formula & space group & theory & result \\
\hline
Y$_3$Pd$_2$In$_2$ & Cmmm, No. 65 & r2SCAN & resistivity × MFP, worst axis 30.1 ×10⁻¹⁶ Ω m²; charge-current spin polarization P$_j$ -9 % \\
Cu$_3$InS$_4$ & I-42m, No. 121 & r2SCAN & resistivity × MFP, worst axis 16.0 ×10⁻¹⁶ Ω m² \\
La$_6$P$_5$F & C2/m, No. 12 & r2SCAN+rVV10 & resistivity × MFP, worst axis 31.4 ×10⁻¹⁶ Ω m² \\
SrLaAgZn & P4mm, No. 99 & r2SCAN & resistivity × MFP, worst axis 61.3 ×10⁻¹⁶ Ω m² \\
Eu$_2$Rh$_5$B$_4$ & Fmmm, No. 69 & r2SCAN & resistivity × MFP, worst axis 29.0 ×10⁻¹⁶ Ω m²; charge-current spin polarization P$_j$ -10 % \\
Y$_4$CAsSe$_2$ & P2/m, No. 10 & r2SCAN & resistivity × MFP, worst axis 30.1 ×10⁻¹⁶ Ω m² \\
Mg2Pt2In & C2/c & r2SCAN & resistivity × MFP, worst axis 26.9 ×10⁻¹⁶ Ω m² \\
Mg$_5$Pd$_6$Bi & Cmmm, No. 65 & r2SCAN & resistivity × MFP, worst axis 14.8 ×10⁻¹⁶ Ω m² \\
Sr$_3$Ga$_2$Si$_2$ & Immm, No. 71 & r2SCAN & resistivity × MFP, worst axis 251 ×10⁻¹⁶ Ω m² \\
Zr$_2$Rh$_5$Ir & Pbam, No. 55 & r2SCAN & resistivity × MFP, worst axis 10.8 ×10⁻¹⁶ Ω m² \\
WNi3Pd2 & Cmmm & r2SCAN & resistivity × MFP, worst axis 21.6 ×10⁻¹⁶ Ω m² \\
ordered Hf$_{0.5}$Ti$_{0.5}$Rh & P4/mmm, No. 123 & r2SCAN & resistivity × MFP, worst axis 11.1 ×10⁻¹⁶ Ω m² \\
Ba$_7$RhAu$_4$ & Cm, No. 8 & r2SCAN & resistivity × MFP, worst axis 47.3 ×10⁻¹⁶ Ω m² \\
Ni$_6$ZnGe & P-6m2, No. 187 & r2SCAN & resistivity × MFP, worst axis 25.4 ×10⁻¹⁶ Ω m² \\
MnAl$_2$ & Pnma, No. 62 & r2SCAN & resistivity × MFP, worst axis 29.6 ×10⁻¹⁶ Ω m² \\
ordered TiPtGa$_{0.5}$Al$_{0.5}$ & P-6m2, No. 187 & r2SCAN & resistivity × MFP, worst axis 21.2 ×10⁻¹⁶ Ω m² \\
Sc2TiNi4Ge4 & Immm & r2SCAN & resistivity × MFP, worst axis 25.7 ×10⁻¹⁶ Ω m²; charge-current spin polarization P$_j$ 5 % \\
ZrMoCr & Imma & r2SCAN & resistivity × MFP, worst axis 39.8 ×10⁻¹⁶ Ω m² \\
LaNiSb$_2$ & P4/nmm, No. 129 & r2SCAN & resistivity × MFP, worst axis 65.1 ×10⁻¹⁶ Ω m² \\
monoclinic La3Ce2PuN6 & C2/m & r2SCAN & resistivity × MFP, worst axis 37.4 ×10⁻¹⁶ Ω m²; charge-current spin polarization P$_j$ -56 % \\
NiCuZn$_4$ & C2/m, No. 12 & r2SCAN & resistivity × MFP, worst axis 11.9 ×10⁻¹⁶ Ω m² \\
CaBiFe$_2$O$_6$ & I4mm, No. 107 & r2SCAN+U & resistivity × MFP, worst axis 542 ×10⁻¹⁶ Ω m² \\
Ca$_6$Pd$_2$Si & P-62m, No. 189 & r2SCAN & resistivity × MFP, worst axis 30.3 ×10⁻¹⁶ Ω m² \\
Ba$_2$CuAu$_3$As$_4$ & P-4m2, No. 115 & r2SCAN & resistivity × MFP, worst axis 60.2 ×10⁻¹⁶ Ω m² \\